rev-vdW-DF2//r2SCAN+rVV10 predicts that the reaction GaCH3(g) → GaCH3* (adsorption of a growth species) on clean Si(111)-2×2 with adatoms (1.54 nm² cell) (remark: not checked against measurements; includes a rearrangement of the surface) has an adsorption energy E(surface + adsorbate) − E(surface) − E(free adsorbate) of -1.99 eV.

HSE06 hybrid DFT gives Be on Al's site next to Li on Al's site in wurtzite AlN (space group P63mc) (charge -1, spin 1, about C1 symmetry, nucleus: Li with 4 N at 1.91 to 2.30 Å, part of the defect, 2.18 Å from the atom with the most spin) a ⁷Li principal hyperfine coupling constant of smallest magnitude of -0.65 MHz, an intermediate-magnitude principal value of the ⁷Li hyperfine tensor of 1.24 MHz and a largest-magnitude principal value of the ⁷Li hyperfine tensor of -4.63 MHz.

ωB97M-V//ωB97X-D3(BJ) predicts that the gas-phase ion-pair formation e⁻ + Zr(SiH3)(NMe2)3 → Zr(SiH3)(NMe2)2⁻ + NMe2⁺ (rearranged) + e⁻ (remark: not checked against measurements) has a thermochemical threshold Eth(0 K) of 9.23 eV.

binary-encounter-Bethe (BEB) theory on G0W0 levels//ωB97X-D3(BJ) predicts that gaseous AsOBr3 (name: tribromooxoarsenic) (remark: not checked against measurements) has an incident electron energy at maximum ionization cross section of 68 eV.

optB88-vdW//rev-vdW-DF2 predicts that the reaction TiCpCl3* → TiCpCl2* + Cl* on Si-terminated C54-TiSi2(111) precovered with 7.3 CH3 per nm² (slab area 1.36 × 10⁻¹⁴ cm² per cell) (remark: the same calculation in rev-vdW-DF2 missed its lab check on clean surfaces' barriers; the barrier may be too high, as the path starts above the reactants' lowest state; the surface itself rearranges; counts from the reactant's rearranged layer; the top may be too high, as its layer is in a higher form than the reactant's; may include a further rebuilding of the surface; it binds differently on the clean surface) has a TS energy shift, covered minus clean surface, gas-referenced of 0.56 eV.

ωB97X-D3(BJ) predicts that the transition state of the gas-phase oxidative addition Ir(EtCp)(CO) + SiH4 → IrH(EtCp)(SiH3)(CO) (triplet path) has a d(Si–H) of the breaking bond of 1.57 angstrom, a bond order (Mayer) of the Si–H bond undergoing cleavage of 0.73, a r(Ir–Si) for the bond being formed of 2.69 angstrom, a BO_Mayer(Ir–Si) of the forming bond of 0.39, a r(Ir–H) for the bond being formed of 1.87 angstrom and a BO_Mayer(Ir–H) of the forming bond of 0.23.

RPBE predicts that one Ta adatom on the Rh(111) surface biaxially compressed by 3% (remark: the same calculation in r2SCAN+rVV10 missed its lab check on metal adatoms) has an atomic adsorption energy with respect to the isolated atom (negative means binding) of -7.042 eV.

DFT (PBEsol) predicts that polar orthorhombic (Pca21) Hf0.5Zr0.5O2 with Y on 12.5% of the cation sites and F on 6.25% of the anion sites (stress-free, one quasi-random Hf14Zr14Y4O60F4 cell, uniform polarization reversal with the polar and spacer layers swapping roles) (remark: the same calculation in r2SCAN+rVV10 missed its lab check; real films switch at far lower fields) has an Ec,int from the path's maximum slope, forward direction of 11.6 MV/cm and a backward-switching intrinsic Ec, from the steepest gradient of the energy–polarization path of 4.0 MV/cm.